formula, space group, case, method, remark, net magnetic moment μ [μB per atom], measured
K3MoBr6, Fm-3m, on the lattice of K3MoCl6, DFT-PBE, -, 0.30, -
YFe₂SiC, Cmcm, -, DFT-PBE, -, 0.00, -
NaCuVO₄ (sodium copper vanadium oxide), Cmcm, -, DFT-PBEsol, doubtful, 0.14, -
CoBr₂ (cobalt bromide), -, "ultrathin sheet, +2.4% uniaxial strain along a shortest lattice vector, other dimensions held", WC, -, 0.98, -
NaRhVO₄ (sodium rhodium vanadium oxide), Pnma, -, PBE+U, -, 0.00, -
Li₂Cr₃O₇ (lithium chromium oxide), P2₁/m, -, DFT-r2SCAN, -, 0.50, -
VNbO₄ (vanadium niobium oxide), I4̄m2, -0.5% biaxial strain in the (100) plane, DFT (LDA), -, 0.30, -
MnCoS₂ (manganese cobalt sulfide), R3̄m, +1% uniaxial strain along [0001], TPSS, -, 1.40, -
intermetallic Fe₅Pd₃Pt₂, R3̄m, -, LAK, -, 1.81, -
NiO (nickel oxide), -, ultrathin sheet, PBE+U, "doubtful: the run may have ended in a false, metastable or unconverged electronic or spin state", 0.60, -
intermetallic PdCoPt₃Ni₃, P4̄m2, -, DFT (LDA), -, 0.59, -
CrTiCN, Cm, +2.4% shear strain between [001] and [010], DFT-PBE, -, 0.00, -
intermetallic Co₃Pt₂Ni₃, Pm, -, LAK, -, 1.07, -
CrZrCN, R3m, -0.5% biaxial strain in the (0001) plane, DFT-PBE, not the ground state, 0.55, -
L12 Fe₃Ni, -, +1% uniaxial strain along [001], DFT-PBE, -, 1.80, -
VSnSe₂S₂, P3m1, -1.5% uniaxial strain along [1-100], PBE+D3(BJ), -, 0.17, -
FeB, Pnma, +2.4% uniaxial strain along [010], RPBE, -, 0.55, unstrained FeB (Pnma): saturation moment per atom = 0.56 μB (extrapolated to 0 K)
MnP-type FeAs, Pnma, +3% biaxial strain in the (001) plane, SCAN, -, 0.00, -
lacunar spinel Mo₄GaSe₈, -, -, DFT-PBE, -, 0.07, -
Eu2Ir6Rh6P7, P-3, -, PBE+U, -, 0.66, -
LiFeAs₂O₇, C2, -, DFT-PBEsol, -, 0.45, -
MnFeGaAs (manganese iron gallium arsenide), P2₁, "+2.25% biaxial strain in the (010) plane, other dimensions held", DFT (LDA), -, 0.82, -
6H-LiBa₃Ru₂O₉, -, -, DFT-HSE06, not the ground state, 0.33, -
GeReSe₄, P3m1, at 0.5 GPa, r2SCAN+rVV10, -, 0.14, -
CdCl2-type NiCl₂, R3̄m, +1% biaxial strain in the (0001) plane, r2SCAN+rVV10, -, 0.67, -
Li₂FeCl₄ (lithium iron chloride), Cmmm, -, r2SCAN+rVV10, -, 0.57, -
intermetallic CoCu, Cmmm, -, vdW-DF-cx, -, 0.79, -
CuVOTe, P4/nmm, +1% biaxial strain in the (001) plane, MS2, -, 0.51, -
Ba₃Fe₂O₅Se, P4/mmm, on the lattice of Ba3Fe2O5Te, r2SCAN+rVV10, -, 0.85, -
Bi2RuFeO6, R3, -, vdW-DF-C09, not the ground state, 0.39, -
YNi₄Si₂ (yttrium nickel silicide), P4₂/mnm, -, DFT-PBE, -, 0.00, -
VWO₅ (vanadium tungsten oxide), Pmn2₁, spins alternating (001) planes, PBE+U, -, 0.00, -